According to r²SCAN, Sn at the Σ7 (321)[-111] symmetric tilt grain boundary in fcc Au (one solute atom per 0.95 nm²) (remark: not checked against measurements) has an E(solute at its most stable site on either fracture surface) − E(solute on a substitutional site in bulk Au) of -1.11 eV.